Computed values

cubic NaCl(100) on top of cubic AlP(110), fit 2 by r²SCAN+rVV10 -> work of separation per unit area 0.257 J/m², shortest interatomic distance across the interface 2.37 Å, interfacial dipole -1.47 eV
Fm-3m KH(100) on Cmcm Ta3N5(001) by r²SCAN+rVV10 -> work of separation per unit area 1.43 J/m², shortest interatomic distance across the interface 1.84 Å, interfacial dipole -2.17 eV